First-principles data

Ga3Al2Bi5 (space group C2, monoclinic) / DFT (r2SCAN) / mean bond length at the Bi site for 4-fold coordination: 2.754 Å
Zn2Sn2Bi3As (space group C2) / DFT (PBEsol) / mean bond length at the Bi site for 4-fold coordination: 2.815 Å